Computed values

[r2SCAN] rhombohedral Cu4SbP10 in R3m: interband ε2 (3 eV) = 15, interband ε2 (5 eV) = 11
[r2SCAN] Ag5VS4Br2 in Amm2: formation energy = -0.47 eV per atom
[r2SCAN+rVV10 shifted to the HSE06 gap] triclinic C30H28B2N2O4 in P-1: refractive index at 589 nm (at 30° from a) = 1.74, refractive index at 589 nm (at 37° from c) = 1.82, refractive index at 589 nm (at 54° from b) = 2.11
[r2SCAN+rVV10] triclinic C12H8O4 in P-1: electron density of states mass = 2.0 m_e, effective density of conduction states at 300 K = 7e+19 per cm³, distance to the next conduction band = 1.15 eV, hole mass = 7.2 m_e, hole density of states mass = 8.7 m_e, effective density of valence states at 300 K = 6.5e+20 per cm³